Calculated properties

At the r2SCAN level, a Cu_{Ag} center in SnAg2Au in P4/mmm (site fraction 1/16) shows a density of states within about 0.4 eV of the Fermi level of 0.294 states/eV per atom.

According to r²SCAN+rVV10, a Sc_{Ti} center in Au3Ni2Ti3 in P-62m (site fraction 1/9) (remark: doubtful: the average over energy may be far from the value at the Fermi level itself, and can even change the other way) has a density of states within about 0.4 eV of the Fermi level of 0.722 states/eV per atom.

At the r²SCAN+D3(BJ) level, a Sr_{Nb} center in 2H-niobium(IV) sulfide (site fraction 1/8) (remark: doubtful: the cells may differ in a second way, such as a distortion that only some of them made, so their differences needn't come from the stated change) shows a density of states within about 0.4 eV of the Fermi level of 0.561 states/eV per atom.

At the optPBE-vdW level, a Bi_{Ge} center in copper germanium sulphide (Cu2GeS3) in Imm2 (site fraction 1/5) shows a density of states within about 0.4 eV of the Fermi level of 0.305 states/eV per atom.

At the r2SCAN level, Sn2Ru3Sc in P-3m1 (remark: doubtful) shows a density of states within about 0.4 eV of the Fermi level of 0.468 states/eV per atom.

According to SCAN+rVV10, Cd substituting for Al in PdGa4Al in I4/mcm (12.5% Cd) has a density of states within about 0.4 eV of the Fermi level of 0.245 states/eV per atom.

According to v2-sregTM, AuNi8La3 in Cm has a density of states within about 0.4 eV of the Fermi level of 0.662 states/eV per atom.

At the LDA level, a neutral V_{Zr} center (8-fold site) in Zr5Sb3 in P6_3/mcm (supercell of 32 atoms) shows a density of states within about 0.4 eV of the Fermi level of 0.844 states/eV per atom.